| Formula | Case | Functional | Remark | Result |
|---|---|---|---|---|
| wz-CdS (P6_3mc) with I substituting on 6.25% of the S sites, 1.2×10²¹ cm⁻³ | periodic array of neutral dopants, at the undoped r2SCAN+rVV10 lattice, no spin-orbit coupling | TASK on r²SCAN geometries | not checked against measurements | Fermi level above the conduction band edge (undoped host with as many electrons in rigid bands) 1.203 eV; density of states at the Fermi level (undoped host with as many electrons in rigid bands) 2.4e+21 per eV per cm³ |
| CdSe:In (wurtzite, P6₃mc) with In replacing 1.39% of the Cd atoms (2.4×10²⁰ cm⁻³) | periodic array of neutral dopants, at the undoped r2SCAN+rVV10 lattice, no spin-orbit coupling | LAK on r²SCAN geometries | not checked against measurements | Fermi level above the conduction band edge (undoped host with as many electrons in jellium) 0.740 eV |
| F-43m GaSb with [Te_Sb] = 1.1×10²¹ cm⁻³ (6.25% of Sb sites) | periodic array of neutral dopants, at the undoped r2SCAN+rVV10 lattice, no spin-orbit coupling | TASK on r²SCAN geometries | not checked against measurements; the sampled k-points may miss some valleys | Fermi level above the conduction band edge (undoped host with as many electrons in jellium) 0.682 eV |
| MgZnO2 (Pmc2₁) containing 6.6×10²⁰ cm⁻³ Nb dopants on Mg sites (Nb occupancy of 3.12% of the Mg sites) | ordered alloy, periodic array of neutral dopants, at the undoped r2SCAN lattice, no spin-orbit coupling | TASK on r²SCAN geometries | not checked against measurements | Fermi level above the conduction band edge (undoped host with as many electrons in rigid bands) 0.687 eV; density of states at the Fermi level (undoped host with as many electrons in rigid bands) 1.6e+21 per eV per cm³ |
| Pmc21 MgZnO2 doped with 2.6×10^21 cm^-3 Ce on Zn sites (12.5% substitution) | ordered alloy, periodic array of neutral dopants, at the undoped r2SCAN lattice, no spin-orbit coupling | HSE06 on r²SCAN geometries | not checked against measurements | Fermi level above the conduction band edge (undoped host with as many electrons in rigid bands) 1.589 eV; density of states at the Fermi level (undoped host with as many electrons in rigid bands) 3.3e+21 per eV per cm³ |
| MgZnO2 (Pmc21) with H on 6.25% of the O sites (2.6×10²¹ cm⁻³) | ordered alloy, periodic array of neutral dopants, site beside 2 Mg and 2 Zn, at the undoped r2SCAN lattice, site symmetry m, no spin-orbit coupling | TASK on r²SCAN geometries | not checked against measurements; another form is close in energy, and other methods may prefer it | Fermi level above the conduction band edge (undoped host with as many electrons in rigid bands) 1.484 eV; density of states at the Fermi level (undoped host with as many electrons in rigid bands) 3.4e+21 per eV per cm³ |
| In2O3 in the Ia-3 structure with 3.12% substitution of In by Se (9.5×10²⁰ cm⁻³) | periodic array of neutral dopants, site beside 6 O, at the undoped r2SCAN lattice, site symmetry 1, no spin-orbit coupling | DFT (r2SCAN) | not checked against measurements; another form is close in energy, and other methods may prefer it | Fermi level above the conduction band edge (undoped host with as many electrons in rigid bands) 1.207 eV; density of states at the Fermi level (undoped host with as many electrons in rigid bands) 1.6e+21 per eV per cm³ |
| CdTe (F-43m) with Br on 1.56% of the Te sites (2.3×10²⁰ cm⁻³) | periodic array of neutral dopants, at the undoped r2SCAN+rVV10 lattice, no spin-orbit coupling | LAK on r²SCAN geometries | not checked against measurements | Fermi level above the conduction band edge (undoped host with as many electrons in rigid bands) 0.747 eV; density of states at the Fermi level (undoped host with as many electrons in rigid bands) 7.1e+20 per eV per cm³ |
| AlAs (F-43m) with S on 3.12% of the As sites (6.8×10²⁰ cm⁻³) | periodic array of neutral dopants, at the undoped r2SCAN lattice, no spin-orbit coupling | HSE06 on r²SCAN geometries | not checked against measurements | Fermi level above the conduction band edge (undoped host with as many electrons in jellium) 0.344 eV |
| F-43m ZnTe with [I_Te] = 1.1×10²¹ cm⁻³ (6.25% of Te sites) | periodic array of neutral dopants, at the undoped r2SCAN+rVV10 lattice, no spin-orbit coupling | HSE06 on r²SCAN geometries | not checked against measurements; the sampled k-points may miss some valleys | Fermi level above the conduction band edge 0.757 eV |
| Te-doped AlP (F-43m, 3.8×10²⁰ cm⁻³, 1.56% of P sites substituted) | periodic array of neutral dopants, at the undoped r2SCAN lattice, no spin-orbit coupling | HSE06 on r²SCAN geometries | not checked against measurements | Fermi level above the conduction band edge 0.230 eV |
| Pmc21 MgZnO2 doped with 2.6×10^21 cm^-3 Al on Mg sites (12.5% substitution) | ordered alloy, periodic array of neutral dopants, at the undoped r2SCAN lattice, no spin-orbit coupling | TASK on r²SCAN geometries | not checked against measurements | Fermi level above the conduction band edge (undoped host with as many electrons in rigid bands) 1.484 eV; density of states at the Fermi level (undoped host with as many electrons in rigid bands) 3.4e+21 per eV per cm³ |
| Si3Ge (P-4m2) with As on 0.521% of the Si sites (1.9×10²⁰ cm⁻³) | ordered alloy, periodic array of neutral dopants, site beside 2 Si and 2 Ge, at the undoped r2SCAN lattice, site symmetry mm2, no spin-orbit coupling | TASK on r²SCAN geometries | not checked against measurements; another form is close in energy, and other methods may prefer it; the sampled k-points may miss some valleys | Fermi level above the conduction band edge 0.264 eV |
| cubic BN (F-43m) with Sn on 6.25% of the B sites (5.3×10²¹ cm⁻³) | periodic array of neutral dopants, at the undoped r2SCAN lattice, no spin-orbit coupling | HSE06 on r²SCAN geometries | not checked against measurements | Fermi level above the conduction band edge (undoped host with as many electrons in jellium) 1.209 eV |
| P4̅m2 InAlP2 with S at 6.8×10²⁰ cm⁻³ on 3.12% of P sites | ordered alloy, periodic array of neutral dopants, at the undoped r2SCAN lattice, no spin-orbit coupling | DFT (r2SCAN) | not checked against measurements; the sampled k-points may miss some valleys | Fermi level above the conduction band edge (undoped host with as many electrons in jellium) 0.267 eV |
| F-43m AlP with [Se_P] = 1.5×10²¹ cm⁻³ (6.25% of P sites) | periodic array of neutral dopants, at the undoped r2SCAN lattice, no spin-orbit coupling | DFT (r2SCAN) | not checked against measurements | Fermi level above the conduction band edge 0.494 eV |
| Pmc21 MgZnO2 doped with 1.3×10^21 cm^-3 H on O sites (3.12% substitution) | ordered alloy, periodic array of neutral dopants, site beside 2 Mg and 2 Zn, at the undoped r2SCAN lattice, site symmetry m, no spin-orbit coupling | TASK on r²SCAN geometries | not checked against measurements; another form is close in energy, and other methods may prefer it | Fermi level above the conduction band edge (undoped host with as many electrons in jellium) 1.032 eV |
| In2O3 in the Ia-3 structure with 1.04% substitution of O by I (4.8×10²⁰ cm⁻³) | periodic array of neutral dopants, at the undoped r2SCAN lattice, no spin-orbit coupling | TASK on r²SCAN geometries | not checked against measurements | Fermi level above the conduction band edge (undoped host with as many electrons in jellium) 0.761 eV |
| silicon-doped α-Ga2O3, R-3c, with Si substituting for 1.56% of the Ga atoms (6.5×10²⁰ /cm³) | periodic array of neutral dopants, at the undoped r2SCAN lattice, no spin-orbit coupling | DFT (r2SCAN) | not checked against measurements | Fermi level above the conduction band edge (undoped host with as many electrons in jellium) 0.885 eV |
| Zn2SnO4 (P4122) with W at 3.12% of the Zn positions and a dopant density of 7.7×10^20 cm^-3 | periodic array of neutral dopants, site beside 6 O, at the undoped r2SCAN lattice, site symmetry 2, no spin-orbit coupling | DFT (r2SCAN) | not checked against measurements | Fermi level above the conduction band edge (undoped host with as many electrons in jellium) 0.969 eV |
| CdTe (F-43m) with Cl on 3.12% of the Te sites (4.5×10²⁰ cm⁻³) | periodic array of neutral dopants, at the undoped r2SCAN+rVV10 lattice, no spin-orbit coupling | TASK on r²SCAN geometries | not checked against measurements; the sampled k-points may miss some valleys | Fermi level above the conduction band edge (undoped host with as many electrons in jellium) 0.888 eV |
| MgZnO2 (Pmc2₁) containing 6.6×10²⁰ cm⁻³ Al dopants on Zn sites (Al occupancy of 3.12% of the Zn sites) | ordered alloy, periodic array of neutral dopants, at the undoped r2SCAN lattice, no spin-orbit coupling | LAK on r²SCAN geometries | not checked against measurements | Fermi level above the conduction band edge 0.737 eV |
| wz-CdS (P6_3mc) with In substituting on 6.25% of the Cd sites, 1.2×10²¹ cm⁻³ | periodic array of neutral dopants, at the undoped r2SCAN+rVV10 lattice, no spin-orbit coupling | LAK on r²SCAN geometries | not checked against measurements | Fermi level above the conduction band edge (undoped host with as many electrons in rigid bands) 1.285 eV; density of states at the Fermi level (undoped host with as many electrons in rigid bands) 2.3e+21 per eV per cm³ |
| anatase TiO2 (I41/amd) containing 1.8×10²¹ cm⁻³ substitutional F on O sites (3.12% site fraction) | periodic array of neutral dopants, at the undoped r2SCAN lattice, no spin-orbit coupling | DFT (r2SCAN) | not checked against measurements | Fermi level above the conduction band edge 0.438 eV |